Simulation summary

According to r²SCAN, BClN2Sr2 (Pnma) has a highest phonon frequency of 1762 cm-1, a mean phonon frequency of 361 cm-1, a Debye temperature of the mean phonon frequency of 693 K, a widest phonon gap of 627 cm-1, a zero point energy of 67.1 meV/atom and an isochoric specific heat at 298 K of 0.474 J/(g K).